GGA-PBE predicts that Ga2SeS2 (Imm2) has an energy of formation of -0.63 eV/atom.
r²SCAN+rVV10 predicts that EuGdAgS3 (europium gadolinium silver sulfide) (C2/m) (remark: the magnetic order is undecided) has a largest atomic moment of 6.99 μB, a magnetisation of 1.19 T, a size of the spin polarisation at Fermi level of 100 % and a lead of parallel spins over the best other order of 3 meV per magnetic atom.
r²SCAN gives BaZnNpN3 (barium zinc neptunium nitride) (P21/m) a density of 8.16 g/cm³ and a cohesive energy of 4.73 eV/atom.
HSE gives TlAuS2 (thallium gold sulfide) (P2/c) a calculated band gap of 1.23 eV.